At the r²SCAN+rVV10//rev-vdW-DF2 level, HCO* → CH* + O* on Si/Ti-terminated Ti$_5$Si$_3$(0001) (remark: the same calculation in rev-vdW-DF2 missed its lab check; run without spin, with rev-vdW-DF2's change with spin added; the program warned about an electronic state) shows an activation energy from the adsorbed reactant of 0.44 eV. According to rev-vdW-DF2, the reaction MoH2Cp2* → MoH2(Cp)* + (Cp)* on Mo(321) (remark: this method missed its lab check; an adsorbate's ring lies on the surface, and has nearly left its metal; the saddle has no imaginary mode on a rigid slab; it probably has a faster way to split) has an activation energy from the adsorbed reactant of 0.01 eV. According to optB88-vdW//rev-vdW-DF2, the reaction CHCCHC* → CCHCC* + H* on Al/Cu-terminated θ-CuAl2(101) (remark: the same calculation in rev-vdW-DF2 missed its lab check) has an activation energy from the adsorbed reactant of 1.61 eV. According to optB88-vdW//rev-vdW-DF2, hydrogen loss from adsorbed CH$_3$CH$_2$OH (CH$_3$CH$_2$OH* → CH$_2$CH$_2$OH* + H*) on the Rh(111) slab carrying 1.9 preadsorbed C5H4Me groups per nm² (slab area 1.57 × 10⁻¹⁴ cm² per cell) (remark: the same calculation in rev-vdW-DF2 missed its lab check on clean surfaces' barriers) has an activation energy from the adsorbed reactant of 0.84 eV and a reverse activation energy relative to the separately adsorbed products of 0.74 eV. At the optB88-vdW//rev-vdW-DF2 level, the reaction CHC* → CH* + C* on Sc/Si-terminated ScSi(010) (axes c < a < b) (remark: the same calculation in rev-vdW-DF2 missed its lab check) shows an activation energy from the adsorbed reactant of 1.70 eV. According to RPBE//rev-vdW-DF2, *CH$_3$NH → *CH$_3$ + *NH on the Al-terminated (10$\bar{1}$1) facet of Ni$_2$Al$_3$ has an activation energy from the adsorbed reactant of 2.33 eV. At the rev-vdW-DF2 level, the dissociation of adsorbed SiH$_2$I into adsorbed SiH$_2$ and adsorbed I on the Si-terminated (021) surface of ZrSi$_2$ (c < a < b setting) (remark: this method missed its lab check; a pose with a barely broken bond is lower) shows an activation energy from the adsorbed reactant of 0.19 eV. According to rev-vdW-DF2, the surface reaction Si$_3$H$_8$* → SiH$_3$SiHSiH$_3$* + H* on silicon-terminated tetragonal WSi$_2$(112) precovered with 4.0 N(CH$_3$)$_2$/nm² (slab area 1.24 × 10⁻¹⁴ cm² per cell) (remark: this method missed its lab check on clean surfaces' barriers) has an activation energy from the adsorbed reactant of 1.13 eV, a reverse activation energy relative to the separately adsorbed products of 1.43 eV and a transition-state energy relative to the gas-phase reactant of 0.70 eV. At the RPBE//rev-vdW-DF2 level, dissociation of adsorbed Co(CH$_3$CH(CH$_3$)NC(CH$_2$)NCH(CH$_3$)CH$_3$) into adsorbed Co and adsorbed CH$_3$CH(CH$_3$)NC(CH$_2$)NCH(CH$_3$)CH$_3$ on Co/Si-terminated CoSi$_2$(110) (remark: the saddle has no imaginary mode on a rigid slab; the barrier may be too low, as DFT didn't follow the whole path) shows an activation energy from the adsorbed reactant of 0.55 eV. According to rev-vdW-DF2, the reaction SiH2I2* → SiH2I* + I* on Si-terminated NbSi2(10-12) precovered with 9.1 Cl per nm² (1.53 nm² cell) (remark: this method missed its lab check on clean surfaces' barriers; the surface itself rearranges; the layer rearranges into a lower form than its reference; it may split as it lands; the layer has a lower arrangement that the search missed; counts from the reactant's rearranged layer; the top may be too high, as its layer is in a higher form than the reactant's; the search may have missed a lower arrangement of the layer; may include a further rebuilding of the surface) has an activation energy from the adsorbed reactant of 2.71 eV. According to optB88-vdW//rev-vdW-DF2, the reaction H2* → 2 H* on Al/Cu-terminated η2-CuAl(001) (axes b < c < a) (remark: the same calculation in rev-vdW-DF2 missed its lab check) has an activation energy from the adsorbed reactant of 0.47 eV and a transition-state energy relative to the gas-phase reactant of 0.40 eV. At the r²SCAN+rVV10//rev-vdW-DF2 level, the reaction Si$_2$H$_6$* → SiH$_3$SiH$_2$* + H* on Si-terminated IrSi(011) (axes b < a < c) precovered with 8.9 Cl per nm² (slab area 1.57 × 10⁻¹⁴ cm² per cell) (remark: the same calculation in rev-vdW-DF2 missed its lab check on clean surfaces' barriers) shows an activation energy from the adsorbed reactant of 0.65 eV, a reverse activation energy relative to the separately adsorbed products of 2.73 eV and a transition-state energy relative to the gas-phase reactant of 0.35 eV. At the rev-vdW-DF2 level, the reaction cyclo[CH2CH2CH2CHCH]* → cyclo[CH2CH2CHCHCH]* + H* on Al-terminated NiAl(100) (remark: this method missed its lab check) shows an activation energy from the adsorbed reactant of 0.87 eV and a transition-state energy relative to the gas-phase reactant of -0.94 eV. At the rev-vdW-DF2 level, the dissociation of adsorbed CH$_4$ into adsorbed CH$_3$ and H on Mo/Si-terminated tetragonal MoSi$_2$(110) (remark: this method missed its lab check) shows an activation energy from the adsorbed reactant of 0.91 eV and a transition-state energy relative to the gas-phase reactant of 0.67 eV. At the optB88-vdW//rev-vdW-DF2 level, the loss of one H atom from adsorbed CH$_3$CH$_2$OH to the Ir(111) surface, leaving CH$_3$CHOH* and H*, at a CO precoverage of 7.8 per nm² (slab area 1.03 × 10⁻¹⁴ cm² per cell) (remark: the same calculation in rev-vdW-DF2 missed its lab check on clean surfaces' barriers; the layer rearranges into a higher form than its reference, and a lower one may exist) shows an activation energy from the adsorbed reactant of 1.20 eV, a reverse activation energy relative to the separately adsorbed products of 0.94 eV, a transition-state energy relative to the gas-phase reactant of 0.57 eV and a coverage-induced shift of the transition-state energy from its clean-surface value, both relative to the gas phase of 0.65 eV. According to optB88-vdW//rev-vdW-DF2, the surface reaction Ru(acac)2(CO)$_2$* -> Ru(acac)(CO)$_2$* + acac* on the (10$\bar{1}$5) surface of Ru precovered with 4.1 CH$_3$ per nm² (1.69 nm² cell, acac: acetylacetonate) (remark: the same calculation in rev-vdW-DF2 missed its lab check on clean surfaces' barriers; DFT didn't follow the whole path) has an activation energy from the adsorbed reactant of 0.58 eV.